Calculated properties

Q: What does DFT (LDA) give for Sc2MgS4 (Fd-3m)?
A: The E$_{f}$ is -1.93 eV/atom.

Q: What does PBEsol+D3(BJ) give for Bi2 Ca1 O4 (C2/m) (remark: doubtful: it includes the strain energy of another functional's geometry)?
A: The E$_{f}$ is -1.86 eV/atom.